Crystal, System, Functional, Remark, Result
clean GaN(101̄0) surface, "ordered monolayer of the thiol C8H18S (R-SH → RS* + H*, R = octyl, H* on a surface anion), molecular coverage 4.06 nm⁻², 2 per periodic cell", optB88-vdW on rev-vdW-DF2 geometries, this kind of calculation missed its lab check; such changes were mostly too negative, coating-induced vacuum level shift without band bending -0.86 eV
clean copper (100) surface, "ordered monolayer of the thiol C2H6S (R-SH → RS* + ½ H2, R = ethyl), molecular coverage 3.94 nm⁻², 1 per periodic cell", r²SCAN+rVV10 on rev-vdW-DF2 geometries, this kind of calculation missed its lab check; without the metal adatoms that real thiolates bind; such changes were mostly too negative, ΔWF upon coating -1.89 eV
clean molybdenum (110) surface, "ordered monolayer of the thiol C8H18S (R-SH → RS* + ½ H2, R = octyl), molecular coverage 4.77 nm⁻², 1 per periodic cell", r²SCAN+rVV10 on rev-vdW-DF2 geometries, this kind of calculation missed its lab check; such changes were mostly too negative, ΔWF upon coating -2.14 eV
clean TiN(100) surface, "ordered monolayer of the phosphonic acid C8H19O3P (R-PO(OH)2 → RPO3* + H2, R = octyl), molecular coverage 4.48 nm⁻², 2 per periodic cell", r²SCAN+rVV10 on rev-vdW-DF2 geometries, this kind of calculation missed its lab check; such changes were mostly too negative, ΔWF upon coating 2.08 eV
"OH-terminated α-cristobalite SiO₂(101) (single silanols, 4.9 nm⁻²)", "ordered monolayer of the aminosilane C15H35NOSi (O-H* + R-SiMe2(NMe2) → O-SiMe2R* + HNMe2, R = 11-hydroxyundecyl), molecular coverage 2.45 nm⁻², 2 per periodic cell", r²SCAN+rVV10 on rev-vdW-DF2 geometries, this kind of calculation missed its lab check; such changes were mostly too negative, coating-induced vacuum level shift without band bending -0.52 eV
bare Ag(111), "ordered monolayer of the phosphonic acid C4H11O3P (R-PO(OH)2 → RPO3H* + ½ H2, R = butyl), 3.97 molecules per nm², 2 per cell", optB88-vdW on rev-vdW-DF2 geometries, this kind of calculation missed its lab check; such changes were mostly too negative; noisy by about 0.05 eV, ΔWF upon coating -0.57 eV
bare α-Al2O3(0001), "ordered monolayer of the thiol C10H5F17S (R-SH → RS* + H*, R = 1H,1H,2H,2H-perfluorodecyl, H* on a surface anion), 3.41 molecules per nm², 2 per cell", optB88-vdW on rev-vdW-DF2 geometries, this kind of calculation missed its lab check; such changes were mostly too negative, coating-induced vacuum level shift without band bending 0.92 eV
clean ruthenium (0001) surface, "ordered monolayer of the sulfonic acid C4H10O3S (R-SO3H → RSO3* + ½ H2, R = butyl), molecular coverage 3.17 nm⁻², 1 per periodic cell", rev-vdW-DF2, this kind of calculation missed its lab check; such changes were mostly too negative, ΔWF upon coating -2.39 eV
clean tungsten (110) surface, "ordered monolayer of the amine C10H6F17N (R-NH2 → RNH2*, R = 1H,1H,2H,2H-perfluorodecyl), molecular coverage 2.83 nm⁻², 1 per periodic cell", rev-vdW-DF2, this kind of calculation missed its lab check; such changes were mostly too negative, ΔWF upon coating -1.38 eV
bare (1̄11) surface of the monoclinic polymorph of ZrO₂, "ordered monolayer of the phosphonic acid C12H27O3P (R-PO(OH)2 → RPO3H* + H*, R = dodecyl, H* on a surface anion), molecular coverage 4.51 nm⁻², 2 per periodic cell", r²SCAN+rVV10 on rev-vdW-DF2 geometries, "this kind of calculation missed its lab check; such changes were mostly too negative; a proton has passed between the heads, so the equation gives their average form", coating-induced vacuum level shift without band bending -1.00 eV
bare (101)-oriented anatase TiO₂ substrate, "ordered monolayer of the alcohol C8H18O (R-OH → RO* + H*, R = octyl, H* on a surface anion), molecular coverage 5.17 nm⁻², 2 per periodic cell", r²SCAN+rVV10 on rev-vdW-DF2 geometries, "this kind of calculation missed its lab check; such changes were mostly too negative; protons moved, so the layer isn't quite the equation's product", coating-induced vacuum level shift without band bending -1.75 eV
bare monoclinic HfO2(-111), "ordered monolayer of the thiol C12H26S (R-SH → RS* + H*, R = dodecyl, H* on a surface anion), 2.29 molecules per nm², 1 per cell", BEEF-vdW on rev-vdW-DF2 geometries, this kind of calculation missed its lab check; such changes were mostly too negative, coating-induced vacuum level shift without band bending -0.77 eV
bare Au(111), "ordered monolayer of the phosphonic acid C18H39O3P (R-PO(OH)2 → RPO3H* + ½ H2, R = octadecyl), 3.43 molecules per nm², 1 per cell", optB88-vdW on rev-vdW-DF2 geometries, this kind of calculation missed its lab check; such changes were mostly too negative; noisy by about 0.05 eV; without the herringbone reconstruction, ΔWF upon coating -0.76 eV
β-Si₃N₄(0001) surface with 6.0 OH/nm² and 6.0 NH/nm², "ordered monolayer of the aminosilane C8H21NSi (O-H* + R-SiMe2(NMe2) → O-SiMe2R* + HNMe2, R = butyl), molecular coverage 2 nm⁻², 1 per periodic cell", optB88-vdW on rev-vdW-DF2 geometries, this kind of calculation missed its lab check; such changes were mostly too negative, coating-induced vacuum level shift without band bending -1.11 eV
clean cobalt (0001) surface, "ordered monolayer of the phosphonic acid C2H7O3P (R-PO(OH)2 → RPO3H* + ½ H2, R = ethyl), molecular coverage 3.81 nm⁻², 1 per periodic cell", r²SCAN+rVV10 on rev-vdW-DF2 geometries, this kind of calculation missed its lab check; such changes were mostly too negative, ΔWF upon coating -1.65 eV
clean Cu₂O(111) surface, "ordered monolayer of the carboxylic acid C12H24O2 (R-COOH → RCOO* + H*, R = undecyl, H* on a surface anion), molecular coverage 4.84 nm⁻², 3 per periodic cell", optB88-vdW on rev-vdW-DF2 geometries, "this kind of calculation missed its lab check; such changes were mostly too negative; a non-stoichiometric surface may be more stable; not every molecule is bonded to the surface; protons moved, so the layer isn't quite the equation's product; includes a rearrangement of the surface", coating-induced vacuum level shift without band bending -1.46 eV